Calculated properties

Q: What does r²SCAN give for ScTaP (space group #62) (at 600 kelvin)?
A: The frequency at 50% cumulative lattice thermal conductivity is 74 cm⁻¹ and the frequency at 90% cumulative lattice thermal conductivity is 164 cm⁻¹.

Q: What does r²SCAN give for BaZn2O3 (space group #71) (at 300 kelvin)?
A: The frequency at 50% cumulative lattice thermal conductivity is 60 cm⁻¹ and the frequency at 90% cumulative lattice thermal conductivity is 270 cm⁻¹.

Q: What does r²SCAN give for CaCu3O4 (space group Pm-3n) (at 300 K)?
A: The frequency at 50% cumulative lattice thermal conductivity is 92 cm⁻¹ and the frequency at 90% cumulative lattice thermal conductivity is 231 cm⁻¹.

Task: estimate the r²SCAN result for CaAlGeF (space group P4/nmm) (at 600 K).
Answer: frequency at 50% cumulative lattice thermal conductivity 84 cm⁻¹ and frequency at 90% cumulative lattice thermal conductivity 272 cm⁻¹

Q: What does r²SCAN give for CaSeO3 (calcium selenite) (space group #14) (at 300 kelvin)?
A: The frequency at 50% cumulative lattice thermal conductivity is 58 cm⁻¹ and the frequency at 90% cumulative lattice thermal conductivity is 164 cm⁻¹.

Task: estimate the r2SCAN+U result for Ba2NiTe4O10Cl2 (space group #2) (at 600 kelvin).
Answer: frequency at 50% cumulative lattice thermal conductivity 38 cm⁻¹ and frequency at 90% cumulative lattice thermal conductivity 290 cm⁻¹

Task: estimate the r²SCAN result for BaDy2PdO5 (space group #127) (at 300 kelvin).
Answer: frequency at 50% cumulative lattice thermal conductivity 62 cm⁻¹ and frequency at 90% cumulative lattice thermal conductivity 297 cm⁻¹

Q: What does r²SCAN give for SrSO4 (strontium sulfate) (space group #181) (at 300 kelvin)?
A: The frequency at 50% cumulative lattice thermal conductivity is 50 cm⁻¹ and the frequency at 90% cumulative lattice thermal conductivity is 130 cm⁻¹.

Task: estimate the r²SCAN result for monoclinic CuF2 (space group P21/c) (at 300 K).
Answer: frequency at 50% cumulative lattice thermal conductivity 83 cm⁻¹ and frequency at 90% cumulative lattice thermal conductivity 271 cm⁻¹

Task: estimate the r2SCAN+rVV10 result for CsRbWS4 (space group #11) (at 300 kelvin).
Answer: frequency at 50% cumulative lattice thermal conductivity 23 cm⁻¹ and frequency at 90% cumulative lattice thermal conductivity 55 cm⁻¹

Task: estimate the r²SCAN result for PbFCl-type lanthanum oxychloride (at 600 kelvin).
Answer: frequency at 50% cumulative lattice thermal conductivity 79 cm⁻¹ and frequency at 90% cumulative lattice thermal conductivity 354 cm⁻¹

Q: What does r²SCAN give for Zr2NiRuBi2 (space group I-42d) (at 600 K)?
A: The frequency at 50% cumulative lattice thermal conductivity is 56 cm⁻¹ and the frequency at 90% cumulative lattice thermal conductivity is 103 cm⁻¹.

Q: What does r²SCAN give for Cu3NbSeS3 (space group #160) (at 600 kelvin)?
A: The frequency at 50% cumulative lattice thermal conductivity is 39 cm⁻¹ and the frequency at 90% cumulative lattice thermal conductivity is 64 cm⁻¹.

Q: What does r2SCAN+U give for FrNiCoF6 (space group Imma) (at 300 K)?
A: The frequency at 50% cumulative lattice thermal conductivity is 77 cm⁻¹ and the frequency at 90% cumulative lattice thermal conductivity is 298 cm⁻¹.

Q: What does r²SCAN give for Mg3Ta6O11 (space group #164) (at 300 kelvin)?
A: The frequency at 50% cumulative lattice thermal conductivity is 56 cm⁻¹ and the frequency at 90% cumulative lattice thermal conductivity is 120 cm⁻¹.

Q: What does r2SCAN+rVV10 give for orthorhombic silicon diarsenide (at 300 kelvin)?
A: The frequency at 50% cumulative lattice thermal conductivity is 64 cm⁻¹ and the frequency at 90% cumulative lattice thermal conductivity is 126 cm⁻¹.